Simulation summary

| formula | space group | method | bulk modulus K [GPa] |
|---|---|---|---|
| hexagonal Li3Sb | - | r²SCAN | 30 |
| Zn3Te2Se | Imm2 | r²SCAN | 54 |
| Ba4Sn9Bi3 intermetallic | P63/mmc, no. 194 | r2SCAN+rVV10 | 37 |
| Nb4AlC2 | P63/mmc | GGA-PBEsol | 207 |
| copper magnesium aluminum selenide CuMg2AlSe4 | I-42m, no. 121 | r²SCAN | 58 |
| beryllium hafnium telluride BeHfTe | Cmcm, no. 63 | r²SCAN | 41 |
| barium manganese selenide Ba2MnSe3 | Pnma, no. 62 | r2SCAN+rVV10 | 42 |
| half-Heusler SnPtTh | - | r²SCAN | 117 |
| AcAl3 intermetallic | P63/mmc, no. 194 | r²SCAN | 62 |
| CuPS3 | P42/mnm | r²SCAN | 32 |
| Rh13Pt3 intermetallic | Amm2, no. 38 | r²SCAN | 281 |
| K2Te3O7 | P-1 | r²SCAN | 24 |